Computed values

* Li2CdSiSe4 in #82: HSEsol mean atomic volume 23.6 Å3/atom
* Ag5O(SO4)2 in I4mm: r²SCAN mean atomic volume 14.2 Å3/atom
* BeAlReO6 in P21: r2SCAN+rVV10 E_f -2.38 eV per atom
* SrHf2O4F2 in #14: r2SCAN+rVV10 net magnetization 0.00 μB/atom
* Rb7CuF9 in #12: r²SCAN mean atomic volume 21.0 Å3/atom
* Mn2PtBe3 in #194: GGA-PBE mean atomic volume 11.1 Å3/atom
* RbYMgF6 in #216: r²SCAN ρ 3.56 g cm⁻³, E_compound − E_competing phases 74 meV per atom, cohesive energy E_c 5.21 eV per atom
* La3Ti2N5I2 in #139: HSE06 with spin-orbit coupling calculated E_gap 2.01 eV